| Formula | System | Method | Remark | Result |
|---|---|---|---|---|
| H at an interstitial site in amorphous In-Ga-Zn oxide (In:Ga:Zn = 2:1:3 at. ratio) | 162-atom sample no. 6, Fermi level at the conduction band minimum, against ½H2 | hybrid DFT (HSE06) | a learned potential made the glass; the activation energy is too high, to judge by measurements | E_f + E_m (lowest formation energy, long-range migration barrier), q = +1 0.10 eV |
| oxygen vacancy in 3:1:2 amorphous In-Ga-Zn oxide (In:Ga:Zn cation ratio) | 168-atom sample no. 6, Fermi level at the conduction band minimum, against ½O2 | HSE06 (relaxed in HSE06) | a learned potential made the glass; not checked against measurements; corrected for the glass's own relaxation; a lower path may be missing | E_f + E_m (lowest formation energy, long-range migration barrier), q = +2 3.10 eV |
| H at an interstitial site in amorphous In-Ga-Zn oxide (In:Ga:Zn = 1:1:2 at. ratio) | 162-atom sample no. 4, Fermi level at the conduction band minimum, against ½H2 | HISS | a learned potential made the glass; the activation energy is too high, to judge by measurements | E_f + E_m (lowest formation energy, long-range migration barrier), q = +1 0.62 eV |
| oxygen vacancy, low-density amorphous InGaZnO4, 5.24 g/cc | 168-atom sample no. 8, Fermi level at the conduction band minimum, against ½O2 | DD-PBE0 | a learned potential made the glass; not checked against measurements | E_f + E_m (lowest formation energy, long-range migration barrier), q = +2 5.29 eV |
| oxygen vacancy in 1:4:1 amorphous In-Ga-Zn oxide (In:Ga:Zn cation ratio) | 174-atom sample no. 3, Fermi level at the conduction band minimum, against ½O2 | HSE06 (relaxed in HSE06) | a learned potential made the glass; not checked against measurements | E_f + E_m (lowest formation energy, long-range migration barrier), q = +2 4.46 eV |
| interstitial H in amorphous Ga-Zn oxide (Ga:Zn = 1:2) | mean over samples, Fermi level at the conduction band minimum, against ½H2 | DD-PBE0 | a learned potential made the glass; the activation energy is too high, to judge by measurements | E_f + E_m (lowest formation energy, long-range migration barrier), q = +1 1.22 eV |
| oxygen vacancy in 1:2:1 amorphous In-Ga-Zn oxide (In:Ga:Zn cation ratio) | 171-atom sample no. 5, Fermi level at the conduction band minimum, against ½O2 | HSE06 (relaxed in HSE06) | a learned potential made the glass; not checked against measurements; corrected for the glass's own relaxation | E_f + E_m (lowest formation energy, long-range migration barrier), q = +2 4.54 eV |
| interstitial H in amorphous In-Ga oxide (In:Ga = 3:1) | 180-atom sample no. 2, Fermi level at the conduction band minimum, against ½H2 | HISS | a learned potential made the glass; the activation energy is too high, to judge by measurements | E_f + E_m (lowest formation energy, long-range migration barrier), q = +1 0.23 eV |
| oxygen vacancy in 5:1:3 amorphous In-Ga-Zn oxide (In:Ga:Zn cation ratio) | 168-atom sample no. 2, Fermi level at the conduction band minimum, against ½O2 | DD-PBE0 | a learned potential made the glass; not checked against measurements; the highest saddle's energy is only estimated; corrected for the glass's own relaxation | E_f + E_m (lowest formation energy, long-range migration barrier), q = +2 3.32 eV |
| hydrogen interstitial (H_i) in amorphous Ga2O3 | 180-atom sample no. 5, Fermi level at the conduction band minimum, against ½H2 | HSE06 (relaxed in HSE06) | a learned potential made the glass; the activation energy is too high, to judge by measurements | E_f + E_m (lowest formation energy, long-range migration barrier), q = +1 1.24 eV |
| oxygen vacancy in 10:1:1 amorphous In-Ga-Zn oxide (In:Ga:Zn cation ratio) | 177-atom sample no. 3, Fermi level at the conduction band minimum, against ½O2 | HISS | a learned potential made the glass; not checked against measurements; the highest saddle's energy is only estimated; corrected for the glass's own relaxation | E_f + E_m (lowest formation energy, long-range migration barrier), q = +2 3.16 eV |
| H at an interstitial site in amorphous In-Ga-Zn oxide (In:Ga:Zn = 2:1:2 at. ratio) | 161-atom sample no. 5, Fermi level at the conduction band minimum, against ½H2 | DD-PBE0 | a learned potential made the glass; the activation energy is too high, to judge by measurements | E_f + E_m (lowest formation energy, long-range migration barrier), q = +1 0.48 eV |
| V_O in a-In-Ga-O (In:Ga = 1:1) | 180-atom sample no. 8, Fermi level at the conduction band minimum, against ½O2 | HSE06 (relaxed in HSE06) | a learned potential made the glass; not checked against measurements | E_f + E_m (lowest formation energy, long-range migration barrier), q = +2 3.70 eV |
| an O vacancy in amorphous In-Zn oxide (In:Zn = 5:1) | 174-atom sample no. 5, Fermi level at the conduction band minimum, against ½O2 | hybrid DFT (HSE06) | a learned potential made the glass; not checked against measurements; corrected for the glass's own relaxation | E_f + E_m (lowest formation energy, long-range migration barrier), q = +2 2.11 eV |
| H at an interstitial site in amorphous In-Ga-Zn oxide (In:Ga:Zn = 1:3:6 at. ratio) | 154-atom sample no. 7, Fermi level at the conduction band minimum, against ½H2 | DD-PBE0 | a learned potential made the glass; the activation energy is too high, to judge by measurements | E_f + E_m (lowest formation energy, long-range migration barrier), q = +1 1.11 eV |
| H interstitial in amorphous In-Zn-O (In:Zn = 2:1) | mean over samples, Fermi level at the conduction band minimum, against ½H2 | HISS | a learned potential made the glass; the activation energy is too high, to judge by measurements | E_f + E_m (lowest formation energy, long-range migration barrier), q = +1 0.15 eV |
| H interstitial in amorphous In-Ga-O (In:Ga = 1:5) | 180-atom sample no. 6, Fermi level at the conduction band minimum, against ½H2 | hybrid DFT (HSE06) | a learned potential made the glass; the activation energy is too high, to judge by measurements | E_f + E_m (lowest formation energy, long-range migration barrier), q = +1 0.86 eV |
| H interstitial in amorphous In-Zn-O (In:Zn = 1:3) | 153-atom sample no. 6, Fermi level at the conduction band minimum, against ½H2 | DD-PBE0 | a learned potential made the glass; the activation energy is too high, to judge by measurements | E_f + E_m (lowest formation energy, long-range migration barrier), q = +1 0.38 eV |
| oxygen vacancy in 3:2:1 amorphous In-Ga-Zn oxide (In:Ga:Zn cation ratio) | mean over samples, Fermi level at the conduction band minimum, against ½O2 | DFT (r2SCAN) | a learned potential made the glass; not checked against measurements | E_f + E_m (lowest formation energy, long-range migration barrier), q = +2 3.11 eV |
| H interstitial in amorphous In-Zn-O (In:Zn = 1:5) | 150-atom sample no. 1, Fermi level at the conduction band minimum, against ½H2 | HISS | a learned potential made the glass; the activation energy is too high, to judge by measurements | E_f + E_m (lowest formation energy, long-range migration barrier), q = +1 0.52 eV |
| oxygen vacancy in 3:1:1 amorphous In-Ga-Zn oxide (In:Ga:Zn cation ratio) | 168-atom sample no. 5, Fermi level at the conduction band minimum, against ½O2 | DFT (r2SCAN) | a learned potential made the glass; not checked against measurements; corrected for the glass's own relaxation | E_f + E_m (lowest formation energy, long-range migration barrier), q = +2 2.80 eV |
| H interstitial in amorphous In-Zn-O (In:Zn = 1:1) | 162-atom sample no. 2, Fermi level at the conduction band minimum, against ½H2 | HSE06 (relaxed in HSE06) | a learned potential made the glass; the activation energy is too high, to judge by measurements | E_f + E_m (lowest formation energy, long-range migration barrier), q = +1 -0.09 eV |
| V_O in a-In-Ga-O (In:Ga = 1:2) | 180-atom sample no. 2, Fermi level at the conduction band minimum, against ½O2 | HISS | a learned potential made the glass; not checked against measurements; corrected for the glass's own relaxation | E_f + E_m (lowest formation energy, long-range migration barrier), q = +2 5.27 eV |